Calculated properties

1. BaCs$_3$ (space group Fm$\bar{3}$m, #225): PET-OMat-S (machine-learned potential) (remark: doubtful: the cell and its end members may not have kept one structure) ΔH$_{mix}$ from the Im$\bar{3}$m end members Ba and Cs 137.9 meV atom⁻¹